Simulation summary

LDA on r2SCAN+rVV10 geometries gives a free-standing (0001) film of 7 cation layers cut from wurtzite (P63mc) ZnO (2×2 cell, with 2 × (OH⁻ added on the positive face and H⁺ added on the negative face), doped with 1 Be for Zn per 36 Å² cell, dopants in the middle layers) (remark: not checked against measurements) a solution energy (taking up wurtzite BeO and giving off wurtzite ZnO) of 0.864 eV per Be.